Calculated properties

With transition-state theory on ωB97M-V//r2SCAN+rVV10, we obtain for the reaction O-H* + Si2Cl6 → O-Si(SiCl3)Cl2* + HCl (first ligand exchange; SiCl3 = trichlorosilyl) on amorphous SiO2 with 4.1 OH per nm² (1.45 nm² cell) (remark: r2SCAN+rVV10 missed its lab check on barriers; one patch of a glass that a learned potential made) a log10 of the rate constant of crossing the barrier in s⁻¹ (from the adsorbed state, 300 °C) of 4.1 and a log10 of the rate constant of crossing the barrier in s⁻¹ (from the adsorbed state, 400 °C) of 5.2.

Calculations on the reaction Si-H* + Hf(NEtMe)4 → Si-Hf(NEtMe)3* + HNEtMe (ligand exchange on a hydrogen-ended surface) on Si(111) with each top-layer Si atom bearing one H (1.15 nm² cell) with transition-state theory on r2SCAN+rVV10 (remark: not checked against measurements; crowded by its periodic images; the products lie above the transition state) yield a log10 of the rate constant of crossing the barrier in s⁻¹ (from the adsorbed state, 100 °C) of 4.6, a log10 of the rate constant of crossing the barrier in s⁻¹ (from the adsorbed state, 200 °C) of 6.3, a log10 of the rate constant of crossing the barrier in s⁻¹ (from the adsorbed state, 300 °C) of 7.5 and a log10 of the rate constant of crossing the barrier in s⁻¹ (from the adsorbed state, 400 °C) of 8.3.

With transition-state theory on rev-vdW-DF2//r2SCAN+rVV10, we obtain for the reaction H* + Br* → HBr(g) (recombinative desorption) at the two atoms of one dimer (Si-H and Ge-Br) on otherwise H-terminated Si(001)-(2×1) (2.36 nm² cell) (remark: r2SCAN+rVV10 missed its lab check on barriers; the products lie above the transition state; the saddle may be that of another motion) a log10 of the rate constant of crossing the barrier in s⁻¹ (400 °C) of -2.5, a log10 of the rate constant of crossing the barrier in s⁻¹ (600 °C) of 1.4, a log10 of the rate constant of crossing the barrier in s⁻¹ (800 °C) of 3.8 and a log10 of the rate constant of crossing the barrier in s⁻¹ (1000 °C) of 5.5.